crystal; symmetry; functional; μ_0M (PBE) [T]
Li3Mn2NiAs3; P4/nmm, tetragonal; PBE; 0.00
FeReF7; Cm; PBE; 0.18